DFT results

We ran ωB97X-D3(BJ) on gaseous CBrI3 (name: bromotriiodomethane) and found that its internuclear separation R(C–Br) is 1.921 Å, its C–I distance (center to ligand) is 2.119 Å, its smallest angle between C–Br and C–I bonds at the same C atom is 109 deg, its maximum Br-C-I angle is 110 deg, its smallest angle between two C–I bonds at the same C atom is 109 deg and its largest ∠I–C–I is 110 deg.